DFT-r2SCAN predicts that a Zn atom (bonded to 4 O; 2.55 Å from the defect) at interstitial H (charge +1; as a hydroxyl; nearest metals In at 2.5 Å, Zn at 2.5 Å, Zn at 2.8 Å, In at 2.9 Å and In at 3.0 Å) in non-crystalline In–Ga–Zn oxide with [In]:[Ga]:[Zn] = 3:2:1 (remark: such values missed their lab check; a learned potential made the glass) has a QCC C_Q for Zn-67 of 17.3 MHz and a η (EFG) of 0.53.